Calculated properties

Compound	Symmetry	Functional	Volume [A^3/atom]
cubic Ti₆ZnSn	No. 200	HSEsol	16